At the PBEsol + Landauer transport level, Si occupying Ru sites at a symmetric tilt boundary in CsCl-type RuAl (Σ = 5, boundary plane (210), tilt axis [001]) (solute coverage 0.84 atoms/nm²) (remark: the same calculation in r2SCAN missed its lab check on pure metals' clean boundaries; may not be converged) shows a solute contribution to the specific grain boundary resistance of 0.51 fΩ m², a RA product of 2.21 fΩ m², an average reflection probability R of 74.7 % and a Landauer conductance per unit area of 0.3386 ×10¹⁵ S/m².
At the LAK + Landauer transport level, the C atom occupying a grain-boundary interstice in hcp Ru, asymmetric 70° boundary, (10 -6 -4 1)/(8 -6 -2 -9) (MLIP stability rank 89/94 (rank 1 most stable), solute coverage 0.99 atoms/nm²) (remark: the same calculation in r2SCAN missed its lab check on pure metals' clean boundaries) shows a solute contribution to the specific grain boundary resistance of 0.085 fΩ m², a RA product of 0.850 fΩ m², an average electron reflection coefficient, incident from the (10 -6 -4 1) grain of 54.6 %, an average electron reflection coefficient, incident from the (8 -6 -2 -9) grain of 60.0 % and a Landauer conductance per unit area of 0.6742 ×10¹⁵ S/m².
According to PBEsol + Landauer transport, O interstitial at the asymmetric Σ33 (-2 -13 5)/(-3 -3 2) grain boundary in bcc Mo (misorientation angle 33.6°) (MLIP stability rank 8/90 (rank 1 most stable), solute coverage 0.72 atoms/nm²) (remark: the same calculation in r2SCAN missed its lab check on pure metals' clean boundaries) has a solute contribution to the specific grain boundary resistance of 0.046 fΩ m², a RA product of 0.859 fΩ m², an average electron reflection coefficient, incident from the (-2 -13 5) grain of 52.3 %, an average electron reflection coefficient, incident from the (-3 -3 2) grain of 51.5 % and a Landauer conductance per unit area of 0.6039 ×10¹⁵ S/m².
According to LAK + Landauer transport, magnesium at the Σ13 (320) symmetric tilt boundary about the [001] axis in fcc copper (Cu-site substitution, solute areal density 4.34 nm⁻²) (remark: the same calculation in r2SCAN missed its lab check on pure metals' clean boundaries; may not be converged) has a solute contribution to the specific grain boundary resistance of 0.038 fΩ m², a RA product of 0.158 fΩ m², an average reflection probability R of 15.6 % and a Landauer conductance per unit area of 0.9827 ×10¹⁵ S/m².
According to r²SCAN + Landauer transport, F at the asymmetric 35.4° grain boundary (1 -4 1)/(-11 -4 5) (Σ27) in L12 Al3Sc (lowest arrangement found, 1.88 solute atoms per nm²) (remark: this method missed its lab check on pure metals' clean boundaries; the solute changed the boundary's structure) has a solute contribution to the specific grain boundary resistance of 0.202 fΩ m², a RA product of 1.97 fΩ m², an average electron reflection coefficient, incident from the (1 -4 1) grain of 53.4 %, an average electron reflection coefficient, incident from the (-11 -4 5) grain of 52.4 % and a Landauer conductance per unit area of 0.2688 ×10¹⁵ S/m².
At the PBEsol + Landauer transport level, boron at the Σ5 [001](310) symmetrical tilt grain boundary in fcc rhodium (interstitial occupancy, solute areal density of 4.38×10¹⁴ cm⁻²) (remark: the same calculation in r2SCAN missed its lab check on pure metals' clean boundaries; may not be converged) shows a solute contribution to the specific grain boundary resistance of 0.016 fΩ m², a RA product of 0.559 fΩ m², an average reflection probability R of 56.8 % and a Landauer conductance per unit area of 1.016 ×10¹⁵ S/m².
At the PBEsol + Landauer transport level, C_i in bcc W at the asymmetric Σ75 GB (3 -4 0)/(2 -11 10), 52.2° (MLIP stability rank 122/135 (rank 1 most stable), solute coverage 0.66 atoms/nm²) (remark: the same calculation in r2SCAN missed its lab check on pure metals' clean boundaries) shows a solute contribution to the specific grain boundary resistance of 0.020 fΩ m², a RA product of 1.50 fΩ m², an average electron reflection coefficient, incident from the (3 -4 0) grain of 56.9 %, an average electron reflection coefficient, incident from the (2 -11 10) grain of 57.5 % and a Landauer conductance per unit area of 0.3823 ×10¹⁵ S/m².
According to PBEsol + Landauer transport, N occupying an interstitial site at the CsCl-type NiAl Σ5 (210)/[001] symmetric tilt grain boundary (solute coverage 2.73 atoms/nm²) (remark: the same calculation in r2SCAN missed its lab check on pure metals' clean boundaries; may not be converged) has a solute contribution to the specific grain boundary resistance of 0.188 fΩ m², a RA product of 0.971 fΩ m², an average reflection probability R of 49.8 % and a Landauer conductance per unit area of 0.5130 ×10¹⁵ S/m².
At the LAK + Landauer transport level, S at the (221)[1-10] Σ9 STGB of fcc Ir (Ir-site substitution, solute areal density 4.51 nm⁻²) (remark: the same calculation in r2SCAN missed its lab check on pure metals' clean boundaries; may not be converged) shows a solute contribution to the specific grain boundary resistance of 0.157 fΩ m², a RA product of 0.832 fΩ m², an average reflection probability R of 61.5 % and a Landauer conductance per unit area of 0.7398 ×10¹⁵ S/m².
According to r²SCAN + Landauer transport, Si on the Ti sublattice at the (101) twin in C54 TiSi2 (1.24 solute atoms per nm², with a the shortest axis and c the longest) (remark: this method missed its lab check on pure metals' clean boundaries; may not be converged) has a solute contribution to the specific grain boundary resistance of 0.306 fΩ m², a RA product of 1.29 fΩ m², an average reflection probability R of 45.3 % and a Landauer conductance per unit area of 0.3517 ×10¹⁵ S/m².
According to r²SCAN + Landauer transport, Ti on the Cu site at the (112)[1-10] symmetric tilt grain boundary of θ-CuAl2 (solute coverage 1.21 atoms/nm²) (remark: this method missed its lab check on pure metals' clean boundaries; may include another fault beside the boundary; a lower structure may exist; may not be converged) has a solute contribution to the specific grain boundary resistance of 0.205 fΩ m², a RA product of 0.793 fΩ m², an average reflection probability R of 44.1 % and a Landauer conductance per unit area of 0.5562 ×10¹⁵ S/m².
At the LAK + Landauer transport level, the B_Si substitutional defect at the (011) twin boundary of MnP-type NiSi (solute coverage 1.51 atoms/nm²) (remark: the same calculation in r2SCAN missed its lab check on pure metals' clean boundaries; may not be converged) shows a solute contribution to the specific grain boundary resistance of 0 fΩ m², a RA product of 1.89 fΩ m², an average reflection probability R of 51.4 % and a Landauer conductance per unit area of 0.2719 ×10¹⁵ S/m².
According to PBEsol + Landauer transport, the Σ11 (113) symmetric tilt grain boundary about the [1-10] axis in fluorite CoSi2, with Mo substituting for Co (solute coverage 2.13 atoms/nm²) (remark: the same calculation in r2SCAN missed its lab check on pure metals' clean boundaries; may not be converged) has a solute contribution to the specific grain boundary resistance of -0.1 fΩ m², a RA product of 1.78 fΩ m², an average reflection probability R of 59.0 % and a Landauer conductance per unit area of 0.3320 ×10¹⁵ S/m².